DFT results

When BaYCuSe3 [Cmcm] (-2% biaxial strain in the (001) plane) is calculated with DD-r²SCANH+SOC, the calculated band gap is 1.93 eV. We ran PBEsol0 on PtN2O2 [R-3m, rhombohedral] ((0001)-plane biaxial strain: +4.5%) and found that its calculated band gap is 3.41 eV. When LaCo2Al [R-3m, rhombohedral] (keeping the LaPd2Al lattice) is calculated with rSCAN, the calculated band gap is 0.00 eV. When chalcopyrite ZnSnN2 [I-42d] is calculated with HSE, the calculated band gap is 1.25 eV. When Cd3Zn2S4Te [R3m, rhombohedral] is calculated with HISS+SOC, the calculated band gap is 1.23 eV. When TiCo2Al2 [I4/mmm, tetragonal] is calculated with rev-vdW-DF2, the calculated band gap is 0.00 eV. We ran EV93 on Ca2SiSe2S2 [Cc, monoclinic] and found that its calculated band gap is 3.13 eV. When La3Se2SF3 [R32, rhombohedral] (keeping the Y3Se2SF3 lattice) is calculated with DSH+SOC, the calculated band gap is 2.16 eV. We ran HSE on PbTiF6 [Fm-3m, cubic] (-3% uniaxial deformation along [001]) and found that its calculated band gap is 5.23 eV. When CsH2I [Pmmn, orthorhombic] is calculated with rVV10, the calculated band gap is 4.09 eV. We ran HSE on SnGe2C [R3m, rhombohedral] (at 2 GPa) and found that its calculated band gap is 0.00 eV. We ran GGA-PBEsol on LaCoIn5 [P4/mmm] and found that its calculated band gap is 0.00 eV. When MnNb2O6 [C2/m, monoclinic] is calculated with r²SCAN50, the calculated band gap is 6.89 eV. We ran PBEsol+SOC on CaNi3ZnAl [P2/m, monoclinic] and found that its calculated band gap is 0.00 eV. When MnRh2Al3 [P4/mmm, tetragonal] ((110)-plane biaxial strain: +1%) is calculated with HSE, the calculated band gap is 0.00 eV. We ran BEEF-vdW on ScAl2 [P63/mmc] and found that its calculated band gap is 0.00 eV. Experimentally, ScAl2 (C15 (Cu2Mg type), Fd-3m) has a band gap of 0 eV (a metal, no gap). We ran GW (G₀W₀@PBEsol) on PbZn4Te2Se3 [Cm, monoclinic] and found that its calculated band gap is 1.82 eV. We ran HSE on Zn2SnSe2S2 [C2, monoclinic] and found that its calculated band gap is 2.35 eV. When Lu2PbI2 [R-3m, rhombohedral] ((0001)-plane biaxial strain: -2.25%) is calculated with HSE06+D3(BJ) (remark: doubtful: the gap is so narrow that the bands may be crossed or inverted), the calculated band gap is 0.06 eV. We ran DFT-LDA on TiTaMoIr [F-43m] and found that its calculated band gap is 0.00 eV. When Ga2AsBi [R3m] (on the lattice of Ga2AsSb) is calculated with HSE, the calculated band gap is 0.00 eV. We ran GGA-PBEsol on WAlO4 [C2/m] and found that its calculated band gap is 1.08 eV. We ran SCAN+rVV10 on Sc2SeS [R3m, rhombohedral] and found that its calculated band gap is 0.00 eV. When BaSrGa2Al2 [P4mm, tetragonal] is calculated with HSE12, the calculated band gap is 0.00 eV. We ran HSE on Cd3SSeTe [P3m1, trigonal] and found that its calculated band gap is 0.00 eV. When PtCu2Al [Pmm2, orthorhombic] is calculated with HSE, the calculated band gap is 0.00 eV. When Lu2NiZn [Fm-3m] is calculated with HSE, the calculated band gap is 0.00 eV. When BaSr3Zn2 [P4mm, tetragonal] (+1% uniaxial deformation along [001]) is calculated with HSE, the calculated band gap is 0.00 eV. When Sc2CS [R3m, rhombohedral] ((0001)-plane biaxial strain: +1%) is calculated with GGA-PBEsol (remark: doubtful: the gap is so narrow that the bands may be crossed or inverted), the calculated band gap is 0.05 eV. When Ca2Au [Cmce] is calculated with GGA-PBEsol, the calculated band gap is 0.00 eV. When In3GaP3As [Cm] (-1.2% biaxial strain in the (001) plane) is calculated with r²SCAN, the calculated band gap is 0.76 eV. We ran HSE on InAl2NP2 [Imm2, orthorhombic] ((001)-plane biaxial strain: +3%) and found that its calculated band gap is 1.77 eV.